{"compound": "Rb₂AgPO₄", "space_group": "P2₁/m", "system": "at p = 9 GPa", "method": "PBE0@PBE", "calculated band gap [eV]": 5.25}
{"compound": "ScInAlN3", "space_group": "C2/m", "system": "-2.4% biaxial strain in the (100) plane", "method": "LDA", "longest distance from N to its first shell of neighbours [Å]": 2.442, "strain normal to the (100) plane [%]": 2.169}